scalar-relativistic r²SCAN predicts that a pair of neutral Rb atoms in vacuum (collision: head-on, energy: CM frame, electronic state: lowest found) (remark: not checked against measurements) has a distance of closest approach (at 1 eV) of 2.705 Å, a distance of closest approach (at 3 eV) of 2.321 Å, a distance of closest approach (at 10 eV) of 1.924 Å, a distance of closest approach (at 30 eV) of 1.571 Å, a distance of closest approach (at 100 eV) of 1.196 Å and a distance of closest approach (at 300 eV) of 0.893 Å.
r²SCAN+rVV10 predicts that ZrO2:Si (Pca2₁, Si on 6.25% of cation sites) (ε_biax = 0%, (111) film, one Zr30Si2O64 SQS, monodomain, axes: 1 long, 3 along P (P = 0 in fluorite)) has a clamped-ion piezoelectric constant e33 of 0.54 C/m², an internal-strain part of the piezoelectric constant e33 of -2.14 C/m² and a clamped-ion elastic constant C33 of 448 GPa.
transition-state theory on r²SCAN+rVV10 predicts that the reaction O-H* + MoCp2H2 → O-MoH(C5H5)2* + H2 (MoCp2H2 = bis(cyclopentadienyl)dihydridomolybdenum) on a-Al2O3 (7.2 OH/nm²) (surface cell area 1.11 nm², p = 10 Pa) (remark: this method missed its lab check on sticking probabilities; one patch of a glass that a learned potential made; the slab has a lower form; with estimated vibrations) has a log10 of the prefactor of the reaction from the adsorbed state in s⁻¹ (250 °C) of 12.6 and a log10 of the rate constant of the reaction from the adsorbed state in s⁻¹ (250 °C) of -11.0.
DFT-HSE06 gives the Σ65 (740)[001] symmetric tilt grain boundary in diamond-cubic Si (remark: not checked against measurements) a grain boundary energy of 0.648 J/m².
r²SCAN-D4//ωB97X-D3(BJ) predicts that a reaction intermediate of Ru(CH2CHCHCH2)(CO)2 + H2 → RuH2(CH2CHCHCH2)(CO)2 (oxidative addition, gas phase) (in the singlet state, with the new bonds and those yet to be cleaved) (remark: not checked against measurements) has an enthalpy at 298 K relative to the separated reactants of -69.2 kJ/mol.
CCSD(T)//ωB97X-D3(BJ) predicts that the splitting of a free OAc molecule into neutral CH3CO and O fragments (parent molecule: the neutral radical of the acetato ligand) (remark: not checked against measurements) has a bond dissociation energy at 0 K of 4.31 eV.
DFT-HSE06 predicts that substitutional La on the Hf site in the Ti3AlC(001)/m-HfO2(001)/Ti3AlC(001) metal–insulator–metal stack (in monoclinic HfO2, 8.3 Å from the outermost electrode layer at interface 2, site with 7 O nearest neighbours, areal density 7.5×10¹³ cm⁻²) (remark: one site in one model; run without spin) has a charge state at the electrode's Fermi level of -1 e, a number of Bader electrons that the electrode gains from the defect of -0.21, a length of the La atom's shortest bond, to O of 2.24 Å and a Bader charge of the La atom of 2.19 e.
PBE0-D3(BJ)//ωB97X-D3(BJ) gives dissociative ionization of gaseous MoClBr3 into MoBr3 + Cl⁺ + 2 e⁻ by electron impact (remark: not checked against measurements) a thermochemical threshold energy at 0 K of 16.44 eV.
optB88-vdW//r²SCAN+rVV10 predicts that the reaction C4H10O3P* + H* → BuPO3H2 at a full inhibitor layer of butylphosphonic acid (bound by BuPO3H2 + OH* → PC4H10O3* + H2O; 0.7 per nm²) on methylated amorphous SiO2 (a model of SiOCH), with 2.8 Si-CH3 and 1.4 OH per nm² (1.45 nm² cell) (remark: r2SCAN+rVV10 missed its lab check on layers' densities and losses; a lower path may exist; one patch of a glass that a learned potential made; the products lie above the transition state; the saddle may be that of another motion; the slab may have a lower form) has an activation barrier of 1.29 eV.
PBEsol with a finer k-mesh on r²SCAN+rVV10 geometries gives the short-circuited Ru(0001)/Pca2_1-Hf0.5Zr0.5O2(111)/Ru(0001) heterostructure (6 cation planes thick, ordered alloy, at -2% biaxial strain, hcp Ru strained to fit the film, abrupt single-domain model, polarization counted from cubic fluorite) (remark: the same calculation in r2SCAN+rVV10 missed its lab check; includes any change in the interface's bonding) a change in the electron barrier on polarization switching (pointing away from the electrode minus toward it) of -0.20 eV.
LAK on r²SCAN geometries predicts that a Zn atom (bonded to 4 O; to 5 O without the defect; 2.56 Å from the defect) at an O vacancy holding one H (charge -1; as H on metal; the missing O was bonded to 1 Ga and 3 Zn; nearest metals Ga at 1.7 Å, Zn at 2.0 Å, Zn at 2.5 Å, Zn at 2.6 Å and Zn at 3.3 Å) in amorphous indium gallium zinc oxide with an atomic ratio of In:Ga:Zn = 1:1:4 (remark: such values missed their lab check; a learned potential made the glass; it may ionize in a larger cell; metals trap two of the electrons, and in HSE06 such forms are almost never as stable as charge +1; includes a lasting rearrangement of the glass) has a quadrupole coupling C_Q of ⁶⁷Zn of 28.4 MHz.
r²SCAN-D4/SMD//B3LYP-D4 predicts that the hydrolysis in aqueous acid (H3O⁺) of the silicon–nitrogen bond of SiH2(NH2)-NHSiH3 (a cluster representing hydrogen-rich nitride or polysilazane) (3 additional explicit water molecules, 1 M etchant, associative mechanism) (remark: this method missed its lab check) has a Gibbs energy of the reactant complex relative to the separated reactants (25 °C) of -5.9 kJ/mol, a Gibbs energy of the first intermediate relative to the separated reactants (adduct, 25 °C) of -20.2 kJ/mol, a Gibbs energy of the second intermediate relative to the separated reactants (adduct, 25 °C) of -13.7 kJ/mol, a Gibbs energy of the third transition state relative to the separated reactants (H transfer, 25 °C) of -9.3 kJ/mol, a Gibbs energy of the third intermediate relative to the separated reactants (adduct, 25 °C) of -50.6 kJ/mol and a Gibbs energy of the product complex relative to the separated reactants (25 °C) of -63.3 kJ/mol.
rev-vdW-DF2 predicts that the reaction Ir(MeCp)(cod)* → Ir(cyclo[C(CH2)CHCHCHCH])(cod)* + H* on Ir(111) precovered with 1.2 (MeCp) per nm² (1.61 nm² cell, cod: 1,5-cyclooctadiene) has a C-H distance in the transition state (breaking bond) of 1.43 Å, a magnitude of the transition state's imaginary frequency (rigid slab) of 825 cm-1, a net Bader charge on the adsorbate in the transition state of 0.18 e and a zero-point correction to the forward barrier of -0.10 eV.
PBEsol + Landauer transport predicts that the interface of fcc Ir(111) with overlying CsCl-type RhAl(110) (bottom-up, matched 15:8 in-plane cells, ≤ 1.6% lattice strain, aligned close-packed directions) (remark: the same calculation in r2SCAN missed its lab check on sharp joins of pure metals; an idealized interface) has a specific resistance of 2.31 fΩ m², a mean electron reflection probability (incident from the lower Ir) of 85.7 %, a mean electron reflection probability (incident from the upper RhAl) of 38.2 % and a Landauer conductance per area of 0.2686 ×10¹⁵ S/m².
LAK on r²SCAN geometries gives an In atom (neighbours O at 2.09, 2.09, 2.21 and 2.27 Å; nearest metal In at 3.10 Å; 1.9 Å from the defect) with the most spin in its sphere at an O vacancy (charge +1; the missing O was bonded to 2 In and 1 Zn; nearest metals In at 1.9 Å, In at 2.2 Å, Zn at 2.5 Å, Ga at 3.4 Å and Ga at 3.6 Å) in glassy InGaZnO4 (remark: not checked against measurements; a learned potential made the glass; the isotropic part lacks core polarization; this form is never the stable one in HSE06) an isotropic ¹¹⁵In hyperfine coupling of 3534 MHz, a principal ¹¹⁵In hyperfine value (smallest in size) of 3452 MHz, a principal ¹¹⁵In hyperfine value (middle in size) of 3462 MHz and a principal ¹¹⁵In hyperfine value (largest in size) of 3688 MHz.
LAK on r²SCAN geometries gives an In atom (bonded to 5 O at 2.00 to 2.25 Å) in amorphous indium gallium zinc oxide with an atomic ratio of In:Ga:Zn = 5:1:3 (sample 2, generated by quenching, no defect introduced) (remark: such values missed their lab check, which had only other elements; a learned potential made the glass) a quadrupole coupling C_Q of ¹¹⁵In of -177 MHz.